When S on a lattice site paired with Te on a lattice site in diamond cubic Si (charge 0, C3v symmetry, atom: the defect's S, with 3 Si as neighbours) is calculated with PBEsol at r²SCAN's lattice, the largest wavenumber from the one-atom partial Hessian (rest of the 64-site supercell frozen, one k-point) is 266 1/cm.